Simulation summary

In3MnPt12 (space group P4/mmm) by r2SCAN meta-GGA → cell volume per atom 15.9 Å³/atom
AlNi7 (space group I4/mmm) by DFT (PBEsol) → cell volume per atom 10.6 Å³/atom